Simulation summary

According to GGA-PBEsol, TaV₂Ni₆Hg₃ in Cmmm (in the unit cell of TaV₂Ni₆Zn₃) has an elastic Debye temperature of 380.9 K.
At the r²SCAN level, GaAl₄N₅ in Imm2 (in the unit cell of InAl₄N₅) shows an elastic Debye temperature of 853.6 K.
At the GGA-PBEsol level, Cd₂MgSbBi in Cmc2₁ shows an elastic Debye temperature of 108.1 K.
According to GGA-PBEsol, Pd6AgAl2 in Fmmm (on the lattice of Pd6CuAl2) has an elastic Debye temperature of 338.8 K.
At the GGA-PBEsol level, Mg₅S₃Te₂ in Immm shows an elastic Debye temperature of 399.6 K.
According to r²SCAN, Si₄CGe₃ in P3m1 has an elastic Debye temperature of 487.1 K.
According to r²SCAN, potassium acid fluoride in C2/m (in the unit cell of TlHF₂) has an elastic Debye temperature of 244.8 K.
At the GGA-PBEsol level, Rh₄CoNiAl₆ in C2/m shows an elastic Debye temperature of 456.2 K.